First-principles data

compound	space group	case	method	remark	result
geikielite (MgTiO3)	-	Ir_Ti defect, 1 out of 8	PBEsol+SOC	doubtful	net spin moment of the cell 0.295 μB; largest spin moment on one atom 0.192 μB; largest orbital moment on one atom, in size 0.345 μB
ScPtAl	Pnma	-	DFT (PBEsol)	-	formation energy -1.14 eV/atom